Simulation summary

PBEsol run on Ge5Si11 [Pm], neutral interstitial Ge, supercell of 32 atoms finished: maximum host-atom displacement = 0.148 Å
PBEsol run on TiGeN2O [Cc] finished: ρ = 3.518 g/cc, nearest-neighbor distance averaged over all atoms = 1.813 Å, cell parameter a = 9.829 Å, b lattice parameter = 6.015 Å, unit cell dimension c = 5.253 Å, β (conventional cell) = 90.06 degrees
r²SCAN run on monoclinic nickel diphosphide(001) surface, 14.5 Å thick film finished: surface energy = 1.84 J m-2
PBE run on CaBe2Ge2-type As2LaNi2(100) surface, 8.5 Å thick film finished: surface energy = 0.94 J m-2
revPBE run on B2 CoFe [Pm-3m], (110) surface, 6.0 Å film finished: electron work function = 4.38 eV
r²SCAN run on marcasite-type ruthenium diantimonide, neutral vacant Sb site, supercell of 24 atoms finished: mean radial displacement of the defect's first coordination shell (positive outward) = 0.081 Å, maximum host-atom displacement = 0.299 Å
PBEsol run on cubic boron arsenide(110) surface, 6.7 Å thick film finished: CBM depth below vacuum = 4.90 eV
r²SCAN run on Pb3SSeTe [P3m1] finished: cell parameter a = 4.404 Å, unit cell dimension c = 10.78 Å